Formula, Space group, Case, Theory, Remark, Result, experimental value
GaN, "Fm-3m, cubic", constrained to the AlN lattice, HSE03, -, theoretical Eg^dir 5.813 eV, "unstrained GaN (hexagonal, P63mc): band gap = 3.45 eV"
B1 RbF, -, -3% (110) biaxial strain, PET-MAD-S 1.6 (machine-learned potential), -, softest optical mode frequency at q = 0 (negative if unstable) 150.0 cm-1, -
beta-Nb₂N, -, -, vdW-DF-cx, -, density of states within about 0.2 eV of the Fermi energy 0.385 states/eV per atom, -
ZnSnO₂, "P4mm, tetragonal", -, HSE06@PBE, -, theoretical band gap Eg 2.18 eV, -
Y₅GaN₆, "P-6m2, hexagonal", -, PET-OMAD-S (machine-learned potential), -, bulk modulus B 133 GPa, -
InAlO₃, "P6₃/mmc, hexagonal", constrained to the InGaO₃ lattice, PW91, -, softest optical mode frequency at q = 0 (negative if unstable) 89.83 cm-1, -
CuGeO2, P4/nmm, -, r2SCAN meta-GGA, -, density of states within about 0.2 eV of the Fermi energy 0.269 states/eV per atom, -
Lu₂InN₃, "Immm, orthorhombic", -, AM05, -, electron effective mass m* 0.36 m₀, -
cubic CsPbF₃, -, -1% [111] uniaxial strain, DFT-LDA, -, theoretical band gap Eg 2.15 eV, -
W₃MoRu₂, "Amm2, orthorhombic", under 16 GPa pressure, SCAN, -, theoretical band gap Eg 0.00 eV, -
CsCl-type NiAl, -, -, GGA-PBE, -, D_calc 5.876 g/cc; average nearest-neighbor distance 2.505 Å; length of lattice vector a 2.893 Å; avg. NN distance at the Ni site (8 neighbors) 2.505 Å, "density = 5.9 g/cm³ (B2, approximate), a = 2.89 Å (β, cP2)"
GeSiO₄, "P-6m2, hexagonal", under 4 GPa pressure, GGA-PBEsol, -, volume 18.8 Å³/atom, -
CdZnPbGeO6, R3, -, MACE-MPA-0 (machine-learned potential), -, elastic tensor component C44 23.02 GPa; ν_VRH 0.367; longitudinal sound speed in the polycrystalline material 4.989 km/s; aggregate shear-wave velocity VS 2.284 km/s; elastic Debye temperature θD 331.8 K, -
KB₂C₆, "Amm2, orthorhombic", -, GGA-PBE, -, volume 14.0 Å³/atom, -
GaAlP₂, "R3m, rhombohedral", -, GFN1-xTB (tight binding), without LO-TO splitting, ω_max(Γ) 370 cm-1, -
CuRh₂O₄, "Fd-3m, cubic", -0.5% (001) biaxial strain, revPBE, doubtful, density of states within about 0.4 eV of the Fermi energy 0.668 states/eV per atom, -
Ge2Si3, R3m, -, GFN1-xTB (tight binding), -, hole effective mass mh* harmonically averaged over directions 0.200 m₀, -
TaNbC₂, "R-3m, rhombohedral", under 1.5 GPa pressure, GGA-PBEsol, -, density of states within about 0.2 eV of the Fermi energy 0.334 states/eV per atom; average band velocity magnitude at EF 7.696 10⁵ m/s, -
CsLaCl4, R-3m, -, GGA-PBEsol, -, G_Hill 10.43 GPa; E_VRH 27.31 GPa; elastic tensor component C11 39.40 GPa; elastic tensor component C12 21.33 GPa; elastic tensor component C13 16.24 GPa, -
Li4SnO4, I4/m, -, PET-OMAD-S (machine-learned potential), -, softest optical mode frequency at q = 0 (negative if unstable) 113.5 cm-1, -
Ga2AlAs3, Imm2, -, PET-OMat-S (machine-learned potential), -, bulk modulus B 62 GPa, -
cubic LaAlO3, Pm-3m, "+1.5% biaxial strain in the (001) plane, other dimensions held", HSE06@PBE, -, theoretical band gap Eg 4.96 eV, unstrained LaAlO3 (amorphous): band gap = 5.6 eV
SnGeTi₂O₈, "Pmmm, orthorhombic", -, GGA-PBE, -, hole effective mass mh* harmonically averaged over directions 1.655 m₀, -
CuAlI4, -, "sheet, -0.5% biaxial strain in its plane", GLLB-SC, -, theoretical Eg^dir 2.448 eV, -